Calculated properties

compound  method  remark  distance to the nearest W atom (at the easiest hop's saddle) [Å]  height above the clean surface's outermost atom (at the easiest hop's saddle) [Å]  Bader charge (at the easiest hop's saddle) [e]  magnitude of its Hirshfeld spin moment (at the easiest hop's saddle) [μB]
single Ru adatom on In-substituted W(110) (In in 1/4 of the top layer)  r2SCAN+rVV10  the added element's arrangement is assumed  2.21  1.33  -0.38  0.84